Computed values

r²SCAN predicts that FeMn5 (space group #123) (in the FeNi5 lattice) (remark: doubtful) has a calculated band gap of 0.00 eV. HSE predicts that BaMn2Al2 (space group I4/mmm) has a calculated band gap of 0.00 eV. PBE0 gives Li2InScSSe3 (space group #1) a calculated band gap of 3.97 eV. DD-r²SCANH predicts that Cu4Al2InBS8 (space group #5) (biaxial ε∥ = +1%, (001) plane) has a calculated band gap of 2.69 eV.